Simulation summary

| crystal | symmetry | method | bulk modulus [GPa] |
|---|---|---|---|
| TaGe | P2_13 | DFT-PBEsol | 190 |
| Er3Ni6Sn5 | Immm | DFT-r2SCAN | 115 |
| ZnGaSnSb3 | Imm2 | r2SCAN+rVV10 | 51 |
| Sr3MgSi8 | R32 | DFT-r2SCAN | 64 |